DFT results

With hybrid DFT (HSE06), we obtain for Al4NiLaGe2 (#166) a bulk elastic modulus of 90 GPa. Calculations on SnCaAs2O8 (#12) with DFT (PBEsol) yield a bulk elastic modulus of 59 GPa. With HISS, we obtain for Zn2AuAgZr2 (#187) a bulk elastic modulus of 118 GPa. Calculations on IrPTe (Pmn21) with PET-OMat-S+D3(BJ) (machine-learned potential) yield a bulk elastic modulus of 162 GPa.